Simulation summary

InGaZnO₄ (amorphous, low density, 4.75 g/cm³), Zn atom (bonded to 3 O; 3.67 Å from the defect) at an O vacancy (charge +2; the missing O was bonded to 3 In; nearest metals In at 2.2 Å, In at 2.3 Å, In at 2.6 Å, Ga at 3.3 Å and Zn at 3.7 Å) by LAK on r2SCAN geometries (remark: such values missed their lab check; a learned potential made the glass; includes a lasting rearrangement of the glass) => ⁶⁷Zn NQCC (C_Q) 52.3 MHz